compound, symmetry, system, method, remark, result
MoF6 adsorbed on bare AlN(10-10), -, "coverage 1.08 per nm², reacted: split into MoF4 (on Al and N) and 2 × F (on Al), 2 Mo-F bonds opened", RPBE-D3//r²SCAN+rVV10, not checked against measurements; other products may be lower, "reactive chemisorption energy, gas-phase reference (negative = exothermic) -6.76 eV"
a single Re adatom on Rh(111), -, -, r²SCAN+rVV10, this method missed its lab check on barriers; the slab's magnetism may be an artefact, activation energy for adatom hopping along the easiest direction 0.468 eV
monoclinic hafnium oxide, -, "Vac_O-Lu_Hf, charge 0, spin 1/2, on the O site with 3 Hf at a mean 2.08 Å, about C1 symmetry, nucleus: O with 3 Hf at 2.05 to 2.11 Å, 2.11 Å from the atom with the most spin", HSE06 hybrid DFT, "the sign means little, as η is near 1", ¹⁷O nuclear quadrupole coupling e²Qq/h 1.36 MHz; η_EFG 0.96
"Rh(hfac)(CO) + CH4 → RhH(hfac)(CH3)(CO) (gas phase, oxidative addition)", -, hfac: hexafluoroacetylacetonate, transition-state theory with Eckart tunneling on PBE0-D3(BJ)//ωB97X-D3(BJ), "the same calculation in ωB97M-V missed its lab check on rates; overstated, as the saddle lies below the reactants; may be far slower at low pressure", log₁₀ of the rate coefficient in cm³ molecule⁻¹ s⁻¹ at 100 °C in the high-pressure limit -9.4; log₁₀ of the rate coefficient in cm³ molecule⁻¹ s⁻¹ at 200 °C in the high-pressure limit -9.9; log₁₀ of the rate coefficient in cm³ molecule⁻¹ s⁻¹ at 300 °C in the high-pressure limit -10.3; log₁₀ of the rate coefficient in cm³ molecule⁻¹ s⁻¹ at 400 °C in the high-pressure limit -10.7
atomic Br coadsorbed with a pre-existing C adlayer (9.3 atoms nm⁻²) on Al-terminated Al3Ta(110), -, 1.4 nm² cell, optB88-vdW//rev-vdW-DF2, the same calculation in rev-vdW-DF2 missed its lab check on clean surfaces; the surface itself rearranges; the layer has a lower arrangement that the search missed; the search may have missed a lower arrangement of the layer; may include a further rebuilding of the surface, Ead (negative = bound) -4.22 eV
zirconium disilicide (ZrSi2), Cmcm, "Ni_Si, the lowest of the inequivalent sites, rich limits set by the pure elements or spontaneous vacancies, ignoring other compounds", RPBE on r²SCAN geometries, not checked against measurements, dissolution energy of Ni from bulk Ni (Zr-rich) -0.96 eV; dissolution energy of Ni from bulk Ni (Si-rich) -0.13 eV
Ru2Al3, I4/mmm, "free-standing 0.44 nm thick (110) film, 2 atomic layers, 300 K, current along [1-1-1]", r2SCAN meta-GGA, "not checked against measurements; magnetic here, unlike the bulk, perhaps spuriously; functionals differ widely on its moments", ballistic conductance per unit width 4.05 G₀/nm; ballistic conductance per unit cross-sectional area 0.722 ×10¹⁵ S/m²; specific ballistic conductance (G/A) divided by its bulk value 2.21; σ/σ_bulk (same constant τ) 1.95; majority-spin fraction of the ballistic conductance 44 %
*CH3CNHCH2 → *CH3CNHCH + *H on the Co/Si-terminated CoSi2(110) facet, -, -, RPBE//rev-vdW-DF2, -, activation energy (Ea) relative to the adsorbed reactant state 0.74 eV
alpha-alumina, -, "Li_Al, net spin 1 μB at charge -1 and 0 μB at charge -2", DD-r²SCAN, -, (-/2-) double acceptor level above the valence band 2.53 eV; (-/2-) double acceptor level below the conduction band 7.62 eV
reaction SiH4* → SiH3* + H* on Ir(111) precovered with 1.9 hfac per nm², -, "1.61 nm² cell, hfac: hexafluoroacetylacetonate", rev-vdW-DF2, not checked against measurements; it may split as it lands; a bond is so stretched that an adsorbate may be little more than its pieces; an adsorbed state may be short-lived, reaction energy for separately adsorbed reactants and products -1.78 eV
F-covered anatase TiO2(101) surface with 5.2 nm⁻² terminal and 5.2 nm⁻² bridging F, -, "O atom (bonded to H and C, and to Ti of the surface; donating an H bond to F) of intact adsorbed acetylacetone (enol), coverage 0.86 per nm²", r²SCAN ΔSCF on r²SCAN+rVV10 geometries, "its lab check passed, but had no case like this; a bond of the surface opens", "O 1s BE (vs. E_vac of the adsorbate-free surface, one-point calibration to experiment) 540.57 eV; O 1s chemical shift referenced to the substrate's own O 1s line 3.23 eV; initial-state O 1s chemical shift referenced to the substrate signal 1.46 eV; final-state (screening) contribution to the O 1s binding energy shift from the substrate line 1.77 eV"
amorphous In-Ga-Zn oxide (In:Ga:Zn = 1:3:2), -, "Zn atom (bonded to 4 O; 3.50 Å from the defect) (the higher in coupling of 2 such) at an O vacancy with one H 3.8 Å away (charge -1; as H on metal; the missing O was bonded to 3 Ga; the metals nearest to the vacant site are Ga at 1.4 Å, In at 2.1 Å, Zn at 2.4 Å, Ga at 3.3 Å and Ga at 3.4 Å)", r2SCAN meta-GGA, "such values missed their lab check; a learned potential made the glass; metals trap two of the electrons, and in HSE06 such forms are almost never as stable as charge +1; the sign means little, as η is near 1", C_Q(⁶⁷Zn) 29.8 MHz; quadrupolar asymmetry 0.91
"GaN(10-10) (one OH per top Ga, one H per top N) after HF adsorption of 8.1 nm⁻²", -, 0.99 nm² cell, HSE06//r²SCAN+rVV10, "a rebuilt layer, which a real surface needn't reach", "modification-induced vacuum level shift, measured against the potential deep inside the slab -1.21 eV"
hydroxylated hexagonal La2O3(0001) surface with 10.0 OH/nm², -, "reaction OH* + NH3 → NH2* + H2O (surface group's replacement), 1.20 nm² cell", ωB97M-V//r²SCAN+rVV10, not checked against measurements; the product isn't quite the equation's, "overall reaction energy, from separated reactants to separated products 1.73 eV; energy of reaction from isolated reactants to adsorbed products, before any product desorbs 0.92 eV; desorption energy E_des (gaseous product) 0.82 eV"
H3O⁺-promoted acid hydrolysis of the Si–N bond at the Si(NH2)2-NH unit of the silicon nitride model ring Si(NH2)2NH(SiH2NH)3 in water, -, "3 further explicit waters, etchant at 1 mol/L, associative path", LC-ωPBE-D3(BJ)/SMD//B3LYP-D4, "this method missed its lab check; probably overstates the barrier, as another protonated group would leave first; ωB97M-V's Si-N barriers are far below those from measured etch rates", "Gibbs free energy barrier at 25 °C (largest rise from the reactants or any preceding minimum, including off-path minima) 67.7 kJ mol⁻¹; log10 of the reaction rate per bond in 1/s from the Eyring equation at 25 °C with 1 M etchant 0.9"
near-interfacial O_i defect in the SiO2-on-4H-SiC(11-20) structure, -, "0.6 Å into the amorphous SiO2 from interface 1, bonded to 2 Si at charge +2, bonded to 2 Si at charge -2", r2SCAN meta-GGA, one site in one model; a metastable level in HSE06; its rebonding leaves an atom further out short of a bond; the defect moves or rebonds away from this site; its depth differs with its charge; the same calculation in HSE06 missed its lab check, thermodynamic transition level ε(0/-1) relative to the 4H-SiC valence band maximum 2.19 eV
gas-phase dissociative ionization e⁻ + AsMe2(NiPr2) → AsMe2⁺ + NiPr2 + 2 e⁻, -, -, PBE0-D3(BJ)//ωB97X-D3(BJ), not checked against measurements, thermodynamic energy threshold E_thr at 0 K 10.10 eV
amorphous phase of Ta3N5, -, one Ar atom, rev-vdW-DF2 on r²SCAN+rVV10 geometries, "not checked against measurements; a learned potential made the glass; in some cells a lower path may be missing, or what the saddle joins is unconfirmed, or the barrier is only a lower bound for its path", "median percolation barrier for permeation through 5 glass cells, each measured from the free gas 5.54 eV"
Mo(C6H6) adsorbed on Mo(110) precovered with 11.4 O per nm², -, 1.75 nm² cell, optB88-vdW//rev-vdW-DF2, "the same calculation in rev-vdW-DF2 missed its lab check on clean surfaces; the layer rearranges into a higher form than its reference, and a lower one may exist; an adsorbate's ring lies on the surface, and has nearly left its metal; the layer has a lower arrangement that the search missed; the clean surface was searched harder than the layer; the clean surface's cell may differ in width; it binds differently on the clean surface", "E_ads − E_ads(clean surface), positive if weaker 0.90 eV"
BiSbTe3, P2/m, "Fe_Bi, an ordered alloy", r²SCAN+rVV10 with HSE06 band edges, this method missed its lab check, highest stable defect charge state 0.00 e; minimum stable charge state -1 e
monoclinic arsenic triselenide, P21/c, "Pd_As, on the 4e site with 3 Se neighbours at a mean 2.42 Å, in the growth that favours it most, with chemical potentials relative to the elements of -0.87 eV for Pd and -0.27 eV for As", r²SCAN+rVV10 with HSE06 band edges, not converged with the cell's size; not checked against measurements, formation energy E_f of the defect with charge +2 for a Fermi level at the top of the valence band 1.27 eV
amorphous In-Zn-O with In:Zn = 5:1, -, "O atom (bonded to 3 In at 2.06 to 2.17 Å), defect-free, quenched sample 5", r2SCAN meta-GGA, such values missed their lab check; a learned potential made the glass, ¹⁷O quadrupolar coupling constant C_Q 5.30 MHz; quadrupolar asymmetry 0.58
"Si(CH3)(OH)2–OSiH3 + H3O⁺(aq) (Si–O acid hydrolysis, low-k OSG cluster model)", -, "4 further explicit waters, etchant at 1 mol/L, associative path", ωB97M-V/SMD//B3LYP-D4, "this method missed its lab check; the change with temperature is unreliable; probably too high, as the hydronium must stay beside the bond", ΔG‡ at 80 °C (maximum rise in G from the reactants or any prior minimum) 94.4 kJ mol⁻¹; log10 of the reaction rate per bond in 1/s from the Eyring equation at 80 °C with 1 M etchant -1.1; ΔG‡ at 160 °C (maximum rise in G from the reactants or any prior minimum) 110.8 kJ mol⁻¹; log10 of the reaction rate per bond in 1/s from the Eyring equation at 160 °C with 1 M etchant -0.4
amorphous SiO2 with 4.1 F per nm², -, "etch step (*O)SiF3 + HF(g) → *OH + SiF4(g) (HF breaking the last Si-O back bond; once the site has reacted with 2 HF), at the Si that starts bonded to F at 1.56, F at 1.57, F at 1.57 and O at 1.60 Å, whose 1.60 Å bond breaks, 1.45 nm² cell", transition-state theory on rev-vdW-DF2//r²SCAN+rVV10, "r2SCAN+rVV10 missed its lab check on barriers; one patch of a glass that a learned potential made; one site of one small amorphous model; the surface is metastable, as it has a lower form", decadic logarithm of the barrier-crossing frequency per vacant site in s⁻¹ from the gas at 1 Torr and 25 °C -9.1; decadic logarithm of the barrier-crossing frequency per vacant site in s⁻¹ from the gas at 1 Torr and 250 °C -4.4; decadic logarithm of the barrier-crossing frequency per vacant site in s⁻¹ from the gas at 1 Torr and 600 °C -1.7; log₁₀ of the surface reaction rate constant k (s⁻¹) from the adsorbed state at 25 °C -5.1; log₁₀ of the surface reaction rate constant k (s⁻¹) from the adsorbed state at 250 °C 2.0; log₁₀ of the surface reaction rate constant k (s⁻¹) from the adsorbed state at 600 °C 5.7
Ga_As near the Al2O3/In0.5Ga0.5As(001) heterointerface on the cation-terminated face, -, "2.6 Å into the In0.5Ga0.5As from interface 1, the upper cation-terminated (001) face of In0.5Ga0.5As against Al2O3, at a site bonded to 2 Ga + 2 In", HISS, one site in one model; a metastable level in HSE06; includes a wider rearrangement of the stack; not converged with the cell's size; its depth differs with its charge; the same calculation in HSE06 missed its lab check, thermodynamic charge-state transition energy (+2/+1) from the valence band top of In0.5Ga0.5As 0.78 eV
"NH2/NH-terminated β-Si3N4(0001) (6.0 NH2 nm⁻², 6.0 NH nm⁻²)", -, "band of the Si-N stretch of NH2 bonded to Si (mixed with the motion of the slab's own bonds; rock of NH2 bonded to Si; 7 modes per cell) at the reacting site after the step N-MoF5* + N2H4 → N-MoF4(NHNH2)* + HF (earlier: MoF6 binds at N-H and loses F as HF; one surface proton had also moved), 1.5 nm² cell", DFT (PBEsol), the product may have lower forms, avg. bond length (stretching bonds) 1.718 Å
ScAl, Pm-3m, "Cu_Al, rich limits set by the pure elements or spontaneous vacancies, ignoring other compounds", RPBE on r²SCAN geometries, not checked against measurements, dissolution energy of Cu from bulk Cu (Sc-rich) -0.61 eV; dissolution energy of Cu from bulk Cu (Al-rich) 0.26 eV
the gas-phase dissociative electron attachment e⁻ + Zr(NMe2)3(SMe) → Zr(NMe2)3 + SMe⁻, -, -, ωB97M-V//ωB97X-D3(BJ), not checked against measurements, thermodynamic energy threshold E_thr at 0 K 2.05 eV
amorphous oxide with a metal composition of In:Ga:Zn = 1:4:1, -, "Ga atom (with a share of the trapped electrons; neighbours O at 1.85, 1.86 and 1.89 Å; nearest metal In at 2.53 Å; 3.61 Å from the defect) at interstitial H (charge -1; as a hydroxyl; nearest metals Ga at 2.5 Å, Ga at 2.7 Å, In at 2.7 Å, In at 2.7 Å and Zn at 2.8 Å)", r²SCAN ΔSCF, "not checked against measurements; a learned potential made the glass; metals trap two of the electrons, and in HSE06 such forms are almost never as stable as charge +1; includes a lasting rearrangement of the glass; without the cell's charged background, about 0.2 eV higher per unit of positive charge", ΔBE(Ga 2p) relative to the Ga mean in the defect-free film -0.29 eV
single Au adatom on the Al(110) surface, -, -, RPBE, the same calculation in r2SCAN+rVV10 missed its lab check on metal adatoms, atomic adsorption energy with respect to the isolated atom (negative means binding) -3.493 eV
Si28B6P4O75 model of BPSG with three B and two P for every 14 Si, -, "reaction B-O + CH3OH → B-OCH3 + H-O of one molecule with one B-O bond, at one 1.37 Å bond picked for a low transition state, with the attacked B bonded to 3 O, and the leaving O to 1 B and 1 Si at an angle of 125° to the bond", r²SCAN on r²SCAN+rVV10 geometries, not checked against measurements; the glass is a bond-switching model, energy of the molecular precursor state relative to the gas-phase molecule plus the empty glass -0.31 eV
monoclinic gallium oxide, -, "Zn_Ga-Li_Ga, charge 0, spin 1/2, on the Ga site with 4 O at a mean 1.84 Å and the Ga site with 4 O at a mean 1.84 Å, about C1 symmetry, nucleus: Ga with 6 O at 1.94 to 2.09 Å, 1.98 Å from the atom with the most spin", DD-PBE0 on HSE06 geometries, the isotropic part lacks core polarization, isotropic hyperfine parameter a(⁶⁹Ga) -54.5 MHz; ⁶⁹Ga anisotropic hyperfine parameter b (A∥ = a + 2b) 0.47 MHz